First-principles data

- InGaAsBi [Pmm2]: PET-OMat-S (machine-learned potential) ΔE<sub>f</sub> -0.1 eV atom⁻¹